First-principles data

formula  system  theory  remark  isotropic ⁹¹Zr hyperfine coupling a [MHz]
baddeleyite (ZrO2)  complex formed by a carbon-for-oxygen substitution and a scandium-for-zirconium substitution, charge 0, spin 1/2, on the O site with 3 Zr at a mean 2.09 Å, about C1 symmetry, nucleus: Zr with 6 O at 2.04 to 2.34 Å and 1 C at 2.41 Å, 2.41 Å from the atom with the most spin  DD-PBE0 on HSE06 geometries  this charge is never the stable one; the isotropic part is numerically unsure by about 3 MHz; the isotropic part lacks core polarization  -18.2